First-principles data

amino-functionalized (001) facet of monoclinic-phase HfO2, carrying 3.8 NH2 bridges and 3.8 OH bridges per nm², surface Hf atom (bonded to 5 O, and to O of the adsorbate; 1.4 Å below the adsorbate-free surface's top heavy atom) beside reacted atomic O (turned into H2NO (with NH2 from the slab, on Hf)), coverage 0.95 × 10¹⁴ cm⁻² by HSE06 ΔSCF on r²SCAN+rVV10 geometries (remark: its lab check passed, but had no case like this; the surface is metastable, as it has a lower form; other products may be lower; less sure for a transition metal in a compound) -> ΔEB(Hf 4f7/2) relative to the substrate line -0.12 eV